First-principles data

PET-OMat-S (machine-learned potential) run on Pd2B in Pnnm, +1% uniaxial strain along [001] finished: strain energy per atom = 0.662 meV per atom, longitudinal stress in uniaxial tension (+) or compression (−) = 1.596 GPa
AM05 run on MgAs2 in I4122, #98 finished: average electron effective mass = 0.15 mₑ
PET-OMat-S (machine-learned potential) run on BaMgSn in P4/nmm finished: formation energy per atom = -0.58 eV/atom
DFT-PBEsol run on ZnO2 in Pa-3, +0.5% biaxial strain in the (110) plane finished: average volume per atom = 9.7 A^3/atom
DFT-PBEsol run on ordered Ga0.5Al0.5As0.75Sb0.25 in Amm2, #38 finished: average volume per atom = 24.2 A^3/atom
DFT-PBEsol run on BaAuSn in P63/mmc, #194 finished: D(E) averaged from about 0.2 eV below to about 0.2 eV above EF = 1.089 states/eV per atom, Hill-averaged shear modulus GH = 16.08 GPa, Young's modulus E in the Hill approximation = 43.29 GPa, elastic stiffness coefficient c11 = 89.95 GPa, elastic stiffness coefficient c12 = 57.81 GPa, elastic stiffness coefficient c13 = 32.69 GPa
r²SCAN+rVV10 run on carbon (C) in R-3m, #166, shear strain of +2.4% between the [1-100] and [0001] directions finished: average nearest-neighbor distance ⟨dNN⟩ = 1.418 angstrom, shortest C–neighbor distance in the first coordination shell = 1.418 angstrom, maximum first-shell bond length around carbon = 1.418 angstrom
SOGGA11 run on Al3InNP2As in Pm, #6 finished: average volume per atom = 19.0 A^3/atom